When ScAg8Zn4 (C2/m) is calculated with HISS, the DOS near EF (about ±0.4 eV) is 0.338 states/eV per atom.

We ran optB88-vdW on Mo4Cr9 (R-3m) and found that its DOS near EF (about ±0.4 eV) is 1.231 states/eV per atom.

When the In_Au defect in TaFe4Au (F-43m) (site fraction 1/4) is calculated with DFT (r2SCAN), the a is 6.872 Å, the mean dopant–neighbour distance over the 16 closest atoms is 2.888 Å and the volume change per atom is 0.843 %.

When Zn6Se4TeS (C222) is calculated with OFR2, the average volume per atom is 22.6 Å3/atom.

When the (100) surface of CsRbCaCl4 (I4mm) (5.3 Å film) is calculated with DFT (r2SCAN), the conduction band minimum below the vacuum level is 0.88 eV.

When Y6AsN2S2 (C2/m) is calculated with DFT (PBEsol), the DOS near EF (about ±0.4 eV) is 0.369 states/eV per atom.

We ran DFT (PBEsol) on the (010) FeIr3Zn2 surface (Cmmm) (12.7 Å slab) and found that its average nearest-neighbor distance ⟨dNN⟩ is 2.558 Å, its slab thickness between the outermost nuclei is 11.11 Å and its shortest interatomic distance is 2.540 Å.

When the neutral C_i defect in Zr4FeGa (P4/mcc) (supercell size: 24 atoms, reference: pure elements) is calculated with r2SCAN+rVV10, the E_form is -0.37 eV.

We ran DFT (r2SCAN) on the (11-20) Ru2Ir2CuAl3 surface (R-3m) (10.5 Å slab) and found that its DOS near EF (about ±0.2 eV) is 0.832 states/eV per atom.

When the Mn_Cu defect in černýite (Cu2CdSnS4) (site fraction 1/8) is calculated with r2SCAN+rVV10, the substitutional energy is -0.32 eV.

When Gd2Cl3 (C2/m) is calculated with DFT (PBEsol), the a is 15.08 Å, the lattice parameter b is 3.884 Å and the cell parameter along the c axis is 10.18 Å.

When the (110) Pt4NiAg surface (P4/mmm) (7.8 Å slab) is calculated with HSE03 (remark: doubtful), the work function Φ is 5.15 eV.